Computed values

[r2SCAN+D3(BJ)] Sn2TeSe6 [C2/m]: harmonic average of the effective mass of holes over crystal directions = 0.526 m_e
[DFT-r2SCAN] (010) Fe5PtPdNi3 surface [Amm2], t_film = 5.4 Å: N(E) within ~0.2 eV of EF = 0.820 states/eV per atom, highest spin moment of any atom = 3.243 Bohr magnetons
[DFT-r2SCAN] Fe2P2O7 [P21/c], neutral Cu interstitial, 44-atom cell: maximum atomic displacement in the host lattice = 0.936 angstrom
[DFT-PBEsol] La4Zn8In3Ga [Fmm2]: average volume per atom = 21.1 Å³ per atom
[DFT-HSE06] BaSrGa2Al2 [P4mm], lithium dopant on a gallium site (site 1 of 2), 1 out of 8: energy of substitution = 1.36 eV
[DFT (LDA)] A15 Mo3Al [Pm-3n], bismuth dopant on a molybdenum site, 1 out of 24: N(E) within ~0.4 eV of EF = 0.545 states/eV per atom
[r2SCAN+rVV10] Sc2ZrO [Cmmm], neutral vacancy on the oxygen sublattice, 36-atom supercell, elemental reference states: E_form = 6.49 eV
[DFT-PBEsol] Ru2IrCo [P-6m2]: vt (polycrystal) = 3.377 km/s, Debye temperature ΘD from the average sound velocity = 478.4 K
[PET-OMat-S (machine-learned potential)] Mg2Rh [P-62m]: lowest zone-centre optic mode frequency (negative when imaginary) = 37.66 cm⁻¹
[MS0] MgCu5 [C2/m] (remark: doubtful: it includes the strain energy of another functional's geometry): heat of formation = -0.04 eV/atom
[DFT (LDA)] 4H-ZnS [P6_3mc]: calculated max. energy gap near EF = 1.951 eV, calculated highest occupied to lowest unoccupied eigenvalue gap = 1.951 eV; vs observed: band gap 3.85 eV (4H)
[r2SCAN+SOC] Ga5Al2As5Sb2 [P1]: calculated max. energy gap near EF = 0.879 eV, calculated highest occupied to lowest unoccupied eigenvalue gap = 0.879 eV
[HSE06+D3(BJ)] Ti2Pt3S5Se5 [P3m1], neutral S-on-Ti antisite (next to 6 S), 45-atom cell (remark: doubtful: the average over energy may be far from the value at the Fermi level itself, and can even change the other way): N(E) within ~0.4 eV of EF = 0.100 states/eV per atom
[SevenNet-l3i5 (machine-learned potential)] (110) PdAg2GaF6 surface [P-1], t_film = 12.9 Å (remark: doubtful: the cells may differ in a second way, such as a distortion that only some of them made, so their differences needn't come from the stated change): specific surface energy = 0.31 J/m2
[r2SCAN+SOC] NbVC [P3m1], sulfur dopant on a carbon site (next to 6 V), 1 out of 12: energy of substitution = 0.16 eV
[DFT (LDA)] (110) γ-BeCu surface, t_film = 9.4 Å: electron work function = 5.37 eV
[MACE-MPA-0 (machine-learned potential)] Pt5Cu4 [I4/mmm]: heat of formation = -0.11 eV/atom
[DFT (LDA)] ordered PbS0.5Te0.5 [P1], selenium dopant on a sulfur site (site 2 of 3), 1 out of 6 (remark: doubtful: it includes the strain energy of another functional's geometry): energy of substitution = 0.18 eV
[HISS] Pd4CuSn [C2/m]: N(E) within ~0.4 eV of EF = 0.270 states/eV per atom
[rigid-ion Morse (force field)] (100) BaNd2CoO5 surface [Immm], t_film = 3.7 Å: specific surface energy = 1.16 J/m2
[DFT (LDA)] cubic CsCdCl3, neutral native cesium interstitial, 40-atom supercell, elemental reference states (remark: doubtful: it includes the strain energy of another functional's geometry): E_form = -0.89 eV
[DFT-r2SCAN] NiAlS2 [I-42d], neutral lithium interstitial, 32 atoms/cell: spin polarisation in the vicinity of the Fermi level = -95.36 %, net μ_spin per cell = 7 Bohr magnetons, highest spin moment of any atom = 0.951 Bohr magnetons
[DFT-HSE06] Ba4Ca2SnGeTe8 [C2/m]: calculated bandgap = 2.04 eV
[PBEsol+DMFT] TiMnO4 [Cccm]: largest lasting magnetic moment of any d shell in the paramagnetic regime = 2.906 Bohr magnetons, maximum instantaneous local moment of a d shell = 3.116 Bohr magnetons